Computed values

* monoclinic YRuAl11 (No. 12), Lu(Y), 1 out of 4: r²SCAN+SOC (remark: doubtful: it includes the strain energy of another functional's geometry) substitution energy 0.42 eV
* corundum-type diindium trisulfide, Pt(In), 1 out of 12: r²SCAN+rVV10 substitution energy 2.03 eV
* orthorhombic HfZrGe2 (No. 26), Ga(Ge) (next to 2 Ge, 4 Hf and 3 Zr), 1 out of 16: HSE06 (remark: doubtful: it includes the strain energy of another functional's geometry) substitution energy 0.04 eV
* eta-Nb3Cr3C, Mo(Nb), 1 out of 12: PET-OMat-S (machine-learned potential) substitution energy 0.30 eV
* orthorhombic Ca2AgZn3Sn4 (No. 21), Pb(Sn) (site 2 of 3), 1 out of 12: PBEsol substitution energy 0.35 eV
* Sr3Fe3Si2SbO14 (P321), Ni substituting for Fe, 1 in 6: BEEF-vdW (remark: not the ground state; doubtful: it includes the strain energy of another functional's geometry) substitution energy 2.00 eV
* monoclinic Ta3V2C5 (No. 12), B(C) (next to 3 Ta and 3 V), 1 out of 15: PBEsol substitution energy 0.13 eV
* L12 Pt3Ag (Pm-3m), Ni substituting for Ag, 1 in 8: r2SCAN substitution energy -0.15 eV
* tetragonal Sc2IrO6 (No. 136), Yb(Sc), 1 out of 8: MS-PBEl (remark: doubtful: it includes the strain energy of another functional's geometry) substitution energy -0.23 eV
* C15 TiCo2 (Fd-3m), Nb substituting for Ti, 1 in 8: SOGGA11 substitution energy 0.53 eV
* Ti5Pd (Cmmm), Ta substituting for Ti (site 2 of 3), 1 in 20: SevenNet-0 (machine-learned potential) substitution energy 0.12 eV
* monoclinic Na2GeS3 (No. 14), Te(S) (5-fold site), 1 out of 12: PBEsol substitution energy 0.89 eV
* Cd4Hg2Se3Te3 (P3m1), Au substituting for Hg (next to 1 Se and 3 Te), 1 in 6: r2SCAN substitution energy 0.66 eV
* Mg3Cd3S2Te4 (P1), Cl substituting for S (next to 2 Cd and 2 Mg), 1 in 6: r2SCAN (remark: doubtful) substitution energy 0.85 eV
* tetragonal distrontium zinc disilicate (No. 113), Mg(Zn), 1 out of 4: PBEsol substitution energy -2.61 eV
* tetragonal Cu2ZnGeTe4 (No. 121), Hg(Cu), 1 out of 8: LDA (remark: doubtful: it includes the strain energy of another functional's geometry) substitution energy 0.38 eV
* Mn2Ni5Ge (Pbam), Zn substituting for Ni (site 3 of 3), 1 in 20: PBEsol substitution energy 0.38 eV
* B1 strontium monoxide, In(Sr), 1 out of 16: AM05 (remark: doubtful: it includes the strain energy of another functional's geometry) substitution energy 4.22 eV
* hexagonal LaPtAs (No. 194), Al(Pt), 1 out of 8: LDA (remark: doubtful: it includes the strain energy of another functional's geometry) substitution energy 1.81 eV
* triclinic CdHgZn2Se4 (No. 1), In(Zn) (site 2 of 2), 1 out of 8: LDA substitution energy 0.83 eV
* wolframite-type gallium orthotantalate, Ag(Ta), 1 out of 8: PBEsol substitution energy 12.26 eV
* Zr5C3N2 (C2/m), Ti substituting for Zr (site 3 of 3), 1 in 15: mBEEF (remark: doubtful: it includes the strain energy of another functional's geometry) substitution energy 0.59 eV
* monoclinic Ga5As4Sb (No. 8), Pb(Ga) (site 2 of 5), 1 out of 15: PBEsol (remark: doubtful) substitution energy 1.34 eV
* trigonal Pd13Al9 (No. 164), In(Al) (site 1 of 3), 1 out of 18: PBEsol substitution energy 0.83 eV